[rev-vdW-DF2] CHCN adsorbed on Al-terminated NiAl(100) (remark: this method missed its lab check): formation energy (against CH4(g), NH3(g) and H2(g)) = 1.98 eV
[rev-vdW-DF2] CNH on the Si-terminated IrSi(011) surface (axes b < a < c) with a precoverage of 15.3 Si per nm², in-plane cell area 1.57 nm² (remark: this method missed its lab check on clean surfaces; the surface itself rearranges; an adsorbed state may be short-lived; the layer is metastable): formation energy (against CH4(g), NH3(g) and H2(g)) = 1.77 eV, change in adsorption energy from the clean surface (positive if weaker) = 0.13 eV
[RPBE//rev-vdW-DF2] SiHI2 adsorbed on Ni-terminated δ-Ni2Si(100) (axes b < a < c) precovered with 5.7 Cl per nm², 1.05 nm² cell (remark: the same calculation in rev-vdW-DF2 missed its lab check on clean surfaces): formation energy (against HI(g), SiH4(g) and H2(g)) = -1.65 eV
[HISS] vacancy on the Si site near the SiO2-on-4H-SiC(1-100) interface, 0.2 Å into the 4H-SiC from interface 2, at a site bonded to 3 C + 1 O, Fermi level at the VBM of 4H-SiC, against Si (remark: one site in one model; a broken-symmetry spin state; not checked against measurements): formation energy (charge -1) = 10.92 eV
[rev-vdW-DF2] atomic H coadsorbed with a pre-existing C adlayer (10.0 atoms nm⁻²) on Al-terminated Al3Ta(110), in-plane cell area 1.4 nm² (remark: this method missed its lab check on clean surfaces; the surface itself rearranges; the layer rearranges into a lower form than its reference; may include a further rebuilding of the surface): formation energy (against H2(g)) = -0.41 eV, change in adsorption energy from the clean surface (positive if weaker) = -0.47 eV
[HISS] F_O in amorphous In-Ga-Zn-O (In:Ga:Zn = 3:2:1), Fermi level at Ec, reference states 1/2 F2 and 1/2 O2, first shell of the O site before defect formation: Ga 1.91 Å, In 2.17 Å, In 2.21 Å, Zn 2.24 Å (remark: a learned potential made the glass; not checked against measurements; one site in one model; includes a lasting rearrangement of the glass): formation energy (charge +1) = -0.92 eV
[r²SCAN] hydrogen interstitial near the interface between orthorhombic HfO2(100) and amorphous SiO2, 1.9 Å into the amorphous SiO2 from interface 1, bonded to 1 O at charge +1, bonded to 1 Si at charge -1, Fermi level at the VBM of orthorhombic HfO2, against H2 molecules (remark: one site in one model; the H stays a proton, with its electrons on the stack's own atoms; not checked against measurements): formation energy (charge 0) = 1.77 eV
[r²SCAN] an In vacancy near the interface of Al2O3 on In0.5Ga0.5As(110), 2.6 Å into the In0.5Ga0.5As from interface 2, the lower (110) face of In0.5Ga0.5As against Al2O3, at a site bonded to 4 As, Fermi level at the VBM of In0.5Ga0.5As, against tetragonal In (remark: one site in one model; the defect moves or rebonds away from this site; not checked against measurements): formation energy (charge +1) = 2.10 eV
[HSE06] an O vacancy near the interface of amorphous La2O3 on amorphous SiO2, 4.1 Å into the amorphous La2O3 from interface 1, at a site bonded to 4 La, Fermi level at the VBM of amorphous La2O3, against O2 molecules (remark: one site in one model; not checked against measurements): formation energy (charge +1) = 1.98 eV
[r²SCAN] near-interfacial H_i defect in an a-ZrO2/a-Al2O3 stack, 1.9 Å from interface 2 in a-ZrO2, bonded to 1 O for q = +1 and to 2 Zr for q = -1, EF at the VBM of a-ZrO2, relative to H2 molecules (remark: one site in one model; the H stays a proton, with its electrons on the stack's own atoms; not checked against measurements): formation energy (charge 0) = 0.70 eV
[rev-vdW-DF2] HCOO on Ru(10-15) in the presence of preadsorbed EtCp (1.8 ligands/nm²), in-plane cell area 1.69 nm² (remark: this method missed its lab check on clean surfaces): formation energy (against H2O(g), CH4(g) and H2(g)) = -0.07 eV
[HSE06] interstitial Cl in amorphous In-Ga-Zn oxide (In:Ga:Zn = 1:1:4), at a site where it rests at charge -1 as a chloride ion, with Cl bonded to Zn at 2.43 Å, In at 2.57 Å, Zn at 2.77 Å, Fermi level at the conduction band minimum, against ½Cl2 (remark: a learned potential made the glass; not checked against measurements; one site in one model; includes a lasting rearrangement of the glass): formation energy (charge -1) = -1.46 eV
[HISS] near-interfacial O_i defect in an a-HfO2/a-InGa3Zn2O8 stack, 3.1 Å from interface 1 on the a-HfO2 side, q = +2: 1 Hf + 2 O neighbours, q = -2: 4 Hf neighbours, EF = E_VBM(a-InGa3Zn2O8), O2 molecule as reference (remark: one site in one model; includes a wider rearrangement of the stack; the defect moves or rebonds away from this site; not converged with the cell's size; its depth differs with its charge; not checked against measurements): formation energy (charge -2) = 6.01 eV
[HSE06] near-interface H interstitial in HfO2/Ge(001), 3.9 Å into the Ge from interface 1, the upper (001) face of Ge against HfO2, bonded to 1 Ge at charge +1, bonded to 1 Ge at charge -1, Fermi level at the VBM of Ge, against H2 molecules (remark: one site in one model; not checked against measurements): formation energy (charge 0) = 1.48 eV
[HSE06] interstitial hydrogen in amorphous indium zinc oxide (In:Zn = 1:5), mean over 16 sites with 3 Zn around the hydroxyl's O, Fermi level at the conduction band minimum, against ½H2 (remark: a learned potential made the glass; not checked against measurements): formation energy (charge +1) = -0.89 eV
[HISS] Ga_Hf point defect close to the interface of amorphous HfO2 on amorphous In3GaZn2O8, 2.0 Å into the amorphous HfO2 from interface 2, at a site bonded to 7 O, Fermi level at the VBM of amorphous In3GaZn2O8, against α-Ga and hcp Hf (remark: one site in one model; a hybrid's energy for a metal is a doubtful reference; not checked against measurements): formation energy (charge +1) = 5.76 eV, formation energy (charge 0) = 8.12 eV, formation energy (charge -1) = 9.46 eV
[HISS] interstitial H near the SiO2/Si0.5Ge0.5(001) interface, with the Si0.5Ge0.5 strained to Si, 1.1 Å into the amorphous SiO2 from interface 2, bonded to 2 Si at charge +1, bonded to 1 Si at charge -1, Fermi level at the VBM of Si0.5Ge0.5, against H2 molecules (remark: one site in one model; its rebonding leaves an atom further out short of a bond; its depth differs with its charge; not checked against measurements): formation energy (charge -1) = 1.72 eV
[r²SCAN] interstitial oxygen in amorphous gallium zinc oxide (Ga:Zn = 5:1), site that relaxes to a peroxide ion in charge state 0, with one O bonded to Ga at 2.00 Å and Zn at 2.32 Å and the second O to two Ga at 1.89 and 1.93 Å, EF = E_CBM, μ referenced to ½O2 (remark: a learned potential made the glass; not checked against measurements, and a related check on crystals missed; one site in one model): formation energy (charge -2) = -2.22 eV
[optB88-vdW//rev-vdW-DF2] CN adsorbed on the mixed aluminum/cobalt-terminated (110) face of CoAl already covered with 3.3 iodine atoms per square nanometer, in-plane cell area 0.91 nm² (remark: the same calculation in rev-vdW-DF2 missed its lab check on clean surfaces): formation energy (against CH4(g), NH3(g) and H2(g)) = 1.41 eV, change in adsorption energy from the clean surface (positive if weaker) = -0.17 eV
[r²SCAN] near-interface H interstitial in Al2O3/Ge(001), 0.5 Å into the amorphous Al2O3 from interface 2, the lower (001) face of Ge against Al2O3, bonded to 1 O at charge +1, bonded to 1 O at charge -1, Fermi level at the VBM of Ge, against H2 molecules (remark: one site in one model; not checked against measurements): formation energy (charge +1) = -0.57 eV, formation energy (charge 0) = 0.87 eV
[rev-vdW-DF2] Ir(cyclo[CCHCHCHCH])(CH2CHCHCH2) adsorbed on Ir(100) (remark: this method missed its lab check; an adsorbate's ring lies on the surface, and has nearly left its metal): formation energy (against Ir(s), CH4(g) and H2(g)) = 6.30 eV
[HSE06] silicon monovacancy near the interface of SiO2 with the (111) face of silicon, 4.9 Å past interface 1 into silicon, position bonded to 4 Si, electron chemical potential at the Si VBM, atomic chemical potential from Si (remark: one site in one model; the defect moves or rebonds away from this site; not checked against measurements): formation energy (charge -2) = 5.78 eV
[optB88-vdW//rev-vdW-DF2] SiH3SiH2 adsorbate on Rh(111) with a preadsorbed Me-amd density of 2.5 nm⁻², 1.57 nm² cell, Me-amd: N,N'-dimethylacetamidinate (remark: the same calculation in rev-vdW-DF2 missed its lab check on clean surfaces; an adsorbate has partly split): formation energy (against SiH4(g) and H2(g)) = -3.55 eV
[HSE06] interstitial H near the Al2O3/Al0.25Ga0.75N(0001) interface, 4.6 Å into a-Al2O3 from interface 2, N-face Al0.25Ga0.75N(000-1)/a-Al2O3, bonded to 1 O for q = +1, to 1 Al for q = -1, EF = VBM of Al0.25Ga0.75N, relative to H2 molecules (remark: one site in one model; its depth differs with its charge; not checked against measurements): formation energy (charge +1) = -2.46 eV